MnGaGe [P4/nmm], substitutional vanadium impurity at the gallium site, 1 in 8 / r2SCAN (remark: doubtful) / electronic density of states near the Fermi level (within about 0.4 eV): 0.410 states/eV per atom / spin polarization near the Fermi level: -16.47 % / net spin magnetic moment per cell: 23.5 Bohr magnetons / largest on-site spin moment: 3.466 Bohr magnetons
LuAlC [P2₁/m] / r2SCAN / electronic density of states near the Fermi level (within about 0.4 eV): 0.120 states/eV per atom / Hill shear modulus: 93.93 GPa / Young's modulus (Voigt–Reuss–Hill average): 221.0 GPa / ν (Hill average): 0.176 / polycrystalline P-wave velocity: 5.562 km s⁻¹ / transverse elastic wave velocity in the polycrystal: 3.487 km s⁻¹